We ran hybrid DFT (HSE06) on a C vacancy near the interface of nitrided SiO2 on the polar faces of 4H-SiC (5.8 Å into the 4H-SiC from interface 2, the C face, (000-1), of 4H-SiC against nitrided SiO2, at a site bonded to 4 Si) (remark: one site in one model; a metastable level; this method missed its lab check; includes rebonding) and found that its E_vert(-1 → -2) − EV in 4H-SiC is 3.43 eV, its reorganization energy in the final charge state, q = -1 → -2 is 0.68 eV, its E_vert(-2 → -1) − EV in 4H-SiC is 2.16 eV, its reorganization energy in the final charge state, q = -2 → -1 is 0.59 eV and its offset ΔQ of the potential energy minima in the configuration coordinate diagram, -1/-2 is 3.1 amu^½ Å.
When a Pt_Al center in wurtzite aluminum nitride (charge +1, spin 1, about C3v symmetry, nucleus: N with 4 Al at 1.87 to 1.90 Å, 4.79 Å from the atom with the most spin, mean of 6 alike) is calculated with PBEsol on HSE06 geometries, the isotropic part of the nitrogen-14 hyperfine tensor is 1.16 MHz, the nitrogen-14 anisotropic hyperfine parameter (A∥ − a)/2 is 0.60 MHz, the quadrupolar coupling constant CQ for nitrogen-14 is -0.09 MHz and the net spin within the atom's Voronoi cell is 0.021 electrons.
When the ligand transfer F* + GeCl4 → Cl* + GeFCl3, which hands Cl to a top Hf atom (originally bonded to 5 F and 1 O) on amorphous HfO2 with 6.7 F per nm² (1.19 nm² cell) is calculated with transition-state theory on r2SCAN+rVV10 (remark: this method missed its lab check on barriers; one patch of a glass that a learned potential made; the barrier may be largely the molecule's release from another site; the products lie above the transition state; the surface is metastable, as it has a lower form), the log10 of the rate per empty site in s⁻¹ for gas-phase reactant at 1 Torr crossing the barrier at 150 °C is -2.1, the log10 of the rate per empty site in s⁻¹ for gas-phase reactant at 1 Torr crossing the barrier at 250 °C is -1.6, the log10 of the rate per empty site in s⁻¹ for gas-phase reactant at 1 Torr crossing the barrier at 350 °C is -1.3, the log10 of the rate constant (s⁻¹) from the adsorbed state at 150 °C is 1.2, the log10 of the rate constant (s⁻¹) from the adsorbed state at 250 °C is 3.2 and the log10 of the rate constant (s⁻¹) from the adsorbed state at 350 °C is 4.5.
When the homogeneous gas reaction Si(CH3)4 + SiHCl → CH3SiHClSi(CH3)2CH3 (bond insertion) is calculated with ωB97X-D3(BJ), the reaction entropy change ΔS at 298 K and a pressure of 1 bar is -140.9 J/(mol K) and the ΔZPVE from reactants to products is 10.6 kJ/mol.
We ran RPBE//r2SCAN+rVV10 on the reaction AsH* → As* + H* (decomposition of an adsorbed fragment; the group's H moves to a surface Ge atom that is bonded to its site) bridging neighbouring atoms of two dimers in one row (Ge and Ge) on otherwise clean Si(001)-2×1 with a top layer of Ge (cell area 2.36 nm²) (remark: not checked against measurements) and found that its energy of reaction is 0.36 eV and its reaction energy (to the product, at the best site found) is -0.53 eV.
When a P_N-Vac_N pair in wurtzite gallium nitride in P6_3mc, no. 186 (M_tot = 0 μ_B at q = +1, M_tot = 1 μ_B at q = 0, metastable state at q = +1) is calculated with hybrid DFT (HSE06) (remark: such barriers missed their lab check, and real ones can be far lower), the classical barrier to electron trapping by the defect in charge state +1, from configuration-coordinate curves is 0.02 eV, the Marcus barrier height for electron trapping at the defect with charge +1 is 0.02 eV, the classical hole capture barrier at charge 0 from the configuration coordinate diagram is 1.54 eV and the Marcus barrier height for hole trapping at the defect with charge 0 is 1.26 eV.
When a gain peak (mostly the bend of OH bonded to Hf and Si) in the infrared difference spectrum (after less before, reacting groups only, field normal to the surface, 20 cm-1 line width) of the step O-SiMe3* + HfCl4 → O-HfCl3* + SiMe3Cl (earlier: SiMe3(NMe2) binds at O-H and loses NMe2 as HNMe2) on low-cristobalite SiO2(101) (single-silanol coverage: 4.9 nm⁻²) (1.6 nm² surface cell) is calculated with r2SCAN+rVV10 (remark: not checked against measurements; the product may have lower forms), the IR intensity increase ΔI per cell, as one line of the same peak height is 140 km/mol.
We ran RPBE//r2SCAN+rVV10 on the etch reaction GaF3(s) + H2(g) → GaHF2(g) + HF(g) of GaF3 (bulk) in R-3c (remark: only r2SCAN+rVV10 has a lab check's verdict) and found that its ΔE_rxn per atom removed (overall reaction) is 1.36 eV.
We ran a mean-field microkinetic model on RPBE//rev-vdW-DF2 (worse than guessing on published processes) on thermal ALD of MoSi2 on Mo/Si-terminated tetragonal MoSi2(110) from MoCl5, then SiH3CH3 (doses: 10 Pa for 2 s then 100 Pa for 10 s, with 5 s purges) (remark: this model missed its lab check; some by-products' volatility is assumed; saturation is unsure, as dense layers rebuild the surface; no growth of MoSi2, with solid C favoured; that may be false, as this functional puts deposition too far uphill) and found that its net areal density of Mo atoms added per cycle at 100 °C is 0.00 atoms/nm², its net areal density of Si atoms added per cycle at 100 °C is 0.00 atoms/nm², its net areal density of Mo atoms added per cycle at 200 °C is 0.00 atoms/nm² and its net areal density of Si atoms added per cycle at 200 °C is 0.00 atoms/nm².
We ran B3LYP-D4/C-PCM on the Zr(OH)3-NHZr(OH)3 cluster (model of an oxidised zirconium nitride surface) at the second transition state of aqueous Zr-N cleavage by HF (3 further explicit waters, etchant at 1 mol/L, a path on which the metal first binds the new group; at this point: Zr-N breaks) and found that its internuclear distance of the scissile Zr–N bond to the leaving group is 3.378 Å and its imaginary frequency (absolute value) is 115 1/cm.
We ran DFT (r2SCAN) on cubic aluminum arsenide in F-43m, no. 216 (tensile axis [100], superimposed isotropic tension held at 2 GPa, remaining stresses relaxed, with the hydrostatically expanded crystal as the stress and strain reference) and found that its σ_true at 30% tensile strain is 23.5 GPa, its σ_true at 32.5% tensile strain is 23.8 GPa, its σ_true at 35% tensile strain is 24.0 GPa, its σ_true at 37.5% tensile strain is 23.8 GPa and its σ_true at 40% tensile strain is 23.1 GPa.
We ran DFT-PBEsol on zincblende AlN with 8.33% of the anion sites occupied by P (variable-cell relaxation to zero stress, Al48P4N44 supercell) (remark: not checked against measurements) and found that its lattice constant a is 4.460 Å.
When a Ga_C center in 4H-silicon carbide (4H, 1×10²⁰ cm⁻³ neutral defects on hexagonal carbon sites, each with 1 unpaired electron) is calculated with PBEsol (partly with r2SCAN force constants) + T-matrix and Boltzmann transport (remark: the same calculation in r2SCAN missed its lab check; leaves out scattering by the defect's spin or reorientation; rough, as its electronic state depends on the k-points; sensitive to a small gap between the defect's levels), the average rate of phonon scattering by defects at 2 THz is 2.5 ns⁻¹, the average rate of phonon scattering by defects at 3 THz is 27 ns⁻¹, the average rate of phonon scattering by defects at 4 THz is 420 ns⁻¹, the average rate of phonon scattering by defects at 6 THz is 200 ns⁻¹, the average rate of phonon scattering by defects at 8 THz is 180 ns⁻¹ and the average rate of phonon scattering by defects at 12 THz is 140 ns⁻¹.
When initially pristine α-Al2O3(1-102) with HBr adsorbed at 8.2 nm⁻² (1.22 nm² supercell) is calculated with r2SCAN+rVV10 (remark: a rebuilt layer, which a real surface needn't reach), the mean net atomic charge (Bader) before modification, surface O that gains 1 added H neighbors is -1.71 e, the post-modification mean Bader charge of surface O bound to 1 added H is -1.54 e, the initial mean bond distance to back-bonded Al neighbours, intact bonds, for surface O that takes up 1 added H is 1.870 Å and the mean O–Al back-bond length after modification, intact back bonds of surface O bonded to 1 added H is 1.955 Å.
We ran PBEsol on HSE06 geometries on an Au_Si-Fe_i pair in silicon-I (charge +1, spin 1, about Cs symmetry, nucleus: Si with 3 Si at 2.36 to 2.38 Å, 1 Au at 2.49 Å and 1 Fe at 2.57 Å, 2.57 Å from the atom with the most spin, mean of 2 alike) (remark: another electronic state than HSE06's; may be spin-contaminated; the isotropic part lacks core polarization) and found that its A_iso(²⁹Si) is 10.8 MHz and its ²⁹Si anisotropic HFCC A_aniso (A∥ = A_iso + 2A_aniso) is 4.08 MHz.
We ran ωB97M-V/C-PCM//B3LYP-D4 on the nucleophilic cleavage by F⁻ of the Si–N bond in the SiF3-N(SiH3)2 cluster model of Si3N4 in aqueous media (associative pathway, 4 additional explicit waters, etchant concentration 1 mol/L) (remark: this method missed its lab check) and found that its ΔG‡ of TS4 (Si–N bond scission) measured from the separated reactants at 25 °C is -38.1 kJ/mol and its Gibbs free energy of the product complex relative to the separated reactants at 25 °C is -63.8 kJ/mol.
When Be on Ga's site next to S on O's site in beta-Ga2O3 in C2/m (in its lowest form at each charge) is calculated with DD-r2SCAN (remark: not checked against measurements), the relaxation volume at charge +3, Fermi level at the top of the valence band is 9.7 Å^3, the relaxation volume ΔV_rel of the +3 charge state, Fermi energy at the conduction band edge is 31.3 Å^3, the rate of change of the formation energy with equibiaxial tensile strain in (001), charge +3, Fermi level at the top of the valence band is 67 meV/% and the formation energy change per unit tensile strain under [100] uniaxial stress, q = +3, EF at the valence band maximum is 108 meV/%.
We ran HSE06-D3(BJ)//r2SCAN+rVV10 on the etch step (*N)SiCl3 + Cl2(g) → *NCl + SiCl4(g) (Cl2 breaking the last Si-N back bond; once the site has reacted with 2 HCl) on (0001)-oriented β-Si3N4 capped with Cl and NH at respective areal densities of 6.0 and 6.0 per nm² (cell area 1.50 nm²) (remark: not checked against measurements; includes the strain of a crowded layer) and found that its E_ads of the reactant (negative if bound) is -0.24 eV, its E(separated products) − E(separated reactants) is -0.64 eV, its E(adsorbed products) − E(separated reactants) is -1.07 eV and its E_des of the gaseous product is 0.44 eV.
We ran DFT (r2SCAN) on a Sn_C center in orthorhombic silicon carbodiimide nitride in Aea2, no. 41 and found that its shortest Sn–N bond length, q = +2 is 1.94 Å, its off-center distance of the Sn dopant, charge state +2 is 1.76 Å, its shortest Sn–N bond length, q = +1 is 1.93 Å, its off-center distance of the Sn dopant, charge state +1 is 1.14 Å, its shortest Sn–N bond length, q = 0 is 1.86 Å and its off-center distance of the Sn dopant, charge state 0 is 0.63 Å.
We ran r2SCAN-D4/SMD//B3LYP-D4 on the aqueous cleavage of the B-O bond of B(OH)2-OSi(OH)3 (a cluster model of borosilicate glass) by H3PO4 (4 further explicit waters, etchant at 1 mol/L, associative path) (remark: this method missed its lab check) and found that its Gibbs energy of activation at 25 °C taken as the largest increase from the reactants or any preceding minimum is 46.8 kJ/mol and its lg(k/s⁻¹) per bond from Eyring theory at 25 °C and c(etchant) = 1 mol/L is 4.6.
We ran RPBE on isolated Mn_ad on Au(111) (biaxial tension, ε = 3%) (remark: the same calculation in r2SCAN+rVV10 missed its lab check on metal adatoms) and found that its adsorption energy relative to the free atom (negative = bound) is -2.360 eV.
When an O atom (neighbours Ga at 1.91 Å (which has 5 O), In at 2.06 Å (5 O), In at 2.15 Å (5 O); 3.54 Å from the defect) at an O vacancy (charge 0; the missing O was bonded to 1 In, 2 Ga and 1 Zn; nearest metals Ga at 1.5 Å, Zn at 1.8 Å, In at 2.3 Å, Ga at 2.8 Å and Zn at 3.1 Å) in amorphous indium gallium zinc oxide with an atomic ratio of In:Ga:Zn = 1:4:1 (1 eV broadening, energies calibrated against the measured ZnO peak) is calculated with r2SCAN with a full core hole (remark: not checked against measurements; a learned potential made the glass), the O K-edge absorption intensity at the top of peak 1 of 2 (as a cross section) is 0.77 Mb and the maximum cross-section σ_max of O K-edge absorption peak 2 of 2 is 0.83 Mb.
We ran binary-encounter-Bethe (BEB) theory on G0W0 levels//ωB97X-D3(BJ) on gaseous GaMe(OMe) (name: methoxo(methyl)gallium) (remark: not checked against measurements) and found that its σ_ion (total, electron impact, 50 eV) is 10.8 Å², its σ_ion (total, electron impact, 70 eV) is 11.6 Å², its σ_ion (total, electron impact, 100 eV) is 11.4 Å², its σ_ion (total, electron impact, 200 eV) is 9.32 Å², its σ_ion (total, electron impact, 500 eV) is 5.76 Å² and its σ_ion (total, electron impact, 1000 eV) is 3.61 Å².
When an O atom (neighbours Zn at 1.81 Å (which has 4 O), Zn at 1.84 Å (4 O), Zn at 1.91 Å (5 O)) in amorphous Ga-Zn oxide (Ga:Zn = 2:1) (defect-free, quenched sample 2, 1 eV broadening, energy scale calibrated to ZnO's measured peak) is calculated with r2SCAN with half a core hole (remark: such values missed their lab check; a learned potential made the glass), the O K-edge onset energy (σ = 0.25 Mb) is 531.48 eV, the O K-edge XAS intensity-weighted average energy (IWAE, 528–548 eV) is 539.46 eV, the O K-edge XAS peak position (1st of 4 peaks) is 534.9 eV, the O K-edge absorption peak energy (2nd of 4 peaks) is 537.4 eV, the E_peak (O K-edge absorption, peak 3 of 4) is 539.4 eV and the energy of the 4th of 4 peaks in the oxygen K-edge X-ray absorption spectrum is 545.4 eV.